Zr4RuRh (space group P4/mmm) by r²SCAN+rVV10 -> calculated band gap 0.00 eV